DFT results

r²SCAN predicts that Nb6W5Mo in Immm (remark: metallic, and in good metals electrons carry most of the heat) has a bulk over shear modulus of 3.11, a longitudinal sound speed of 5.15 km/s, a transverse sound speed of 2.45 km/s, a mean sound speed of 2.75 km/s, a Debye temperature of 320 K and a minimum lattice thermal conductivity of 0.85 W/(m K).